formula  space group  theory  result
CuIn2PSe2  I-4m2, tetragonal  DFT-r2SCAN  bulk modulus B 63 GPa
BaMgZnP2  P3m1, trigonal  r2SCANh  net spin moment 0.00 Bohr magnetons per atom